Calculated properties

PBEsol run on a-SiO2 terminated by OH at an areal density of 4.1 nm⁻², band of the Si-O stretch of OH bonded to Hf and Si (mixed with the motion of the slab's own bonds; one mode per cell) at the reacting site before the step O-H* + (O)2HfCl2* → (O)3HfCl* + HCl (earlier: HfCl4 binds at O-H and loses Cl as HCl, then the grafted group loses Cl as HCl to another O-H), A_cell = 1.5 nm² (remark: such values missed their lab check in r2SCAN+rVV10; one small patch, and a learned potential made the glass) finished: harmonic frequency = 794 1/cm
PBEsol run on otherwise H-terminated Si(110), band of the bend of SiH bonded to Ge and two Si (mixed with the bend of SiH bonded to three Si; 3 modes per cell) at the reacting site before the step SiH2Cl2(g) → SiHCl2* + H* (at two bonded surface atoms (bare Ge and bare Ge)), A_cell = 1.3 nm² finished: ω_harm (intensity-weighted mean) = 590 1/cm
rev-vdW-DF2 run on hydroxylated α-Al2O3(0001), with 15.3 bridging OH per nm², band of the wag of SiH2 bonded to Cl and O (mixed with the scissor of SiH2 bonded to Cl and O; bend of OH bonded to two Al; one mode per cell) at the reacting site after the step O-H* + SiH2Cl2 → O-SiH2Cl* + HCl, 1.4 nm² cell (remark: such values missed their lab check in r2SCAN+rVV10; the product may have lower forms) finished: harmonic frequency = 886 1/cm
PBEsol run on hydroxylated m-HfO2(-111) with 2.3 terminal and 2.3 bridging OH groups per nm², band of the bend of OH bonded to two Hf (the 2nd highest in wavenumber of 4 such; one mode per cell) at the reacting site after the step O-H* + SiMe3(NMe2) → O-SiMe3* + HNMe2, A_cell = 1.3 nm² (remark: such values missed their lab check in r2SCAN+rVV10; the product may have lower forms) finished: harmonic frequency = 947 1/cm
r2SCAN+rVV10 run on β-Si3N4(0001) with 6.0 NH2/nm² and 6.0 NH/nm², band of the rock of NH2 bonded to Si (7 modes per cell) at the reacting site before the step N-H* + MoF6 → N-MoF5* + HF, A_cell = 1.5 nm² (remark: such values missed their lab check in r2SCAN+rVV10) finished: ω_harm (intensity-weighted mean) = 871 1/cm, harmonic freq. (deuterated, H → D) = 685 1/cm
r2SCAN run on rhombohedral LaAlO3 (R-3c), N on O's site next to a vacancy of La, charge +2, C1 symmetry, local vibrational mode: the 3rd highest of 3 found about its light atoms (remark: its lab check passed, but had no case like this; the structure may be metastable in r2SCAN; further local modes may be missing) finished: harmonic vibrational frequency = 891 1/cm, harmonic vibrational frequency with the defect's ¹⁴N replaced by ¹⁵N = 887 1/cm